Cl-terminated Si(100)-(2×1) (one Cl per dimer atom), surface Si atom (bonded to 3 Si, and to O of the adsorbate; 2.0 Å below the adsorbate-free surface's top heavy atom) beside reacted MoO2Cl2 (turned into Cl3MoO2 (with Cl from the slab, on Si)), at a coverage of 0.85/nm² by r2SCAN on r2SCAN+rVV10 geometries (remark: other products may be lower) => initial-state Bader charge of Si (no core hole) 0.80 e, Q_Bader of Si (final state, incl. core-hole charge) -0.20 e
α-quartz SiO2 in P3221, interstitial O next to interstitial O, charge -2, atom: Si with 5 O at 1.67 to 1.76 Å, 1.5 Å from the defect by r2SCAN => ground-state partial charge on silicon from Bader analysis 3.24 e, Δq_Bader(Si) relative to the pristine bulk 0.01 e